eta-Sn4Au (Ccce), applied [100]–[010] shear of +4.5% by r2SCAN -> average distance from each atom to its closest neighbor 2.880 Å, d_min(Au–first shell) 2.876 Å, maximum distance from Au to its first-shell neighbors 2.921 Å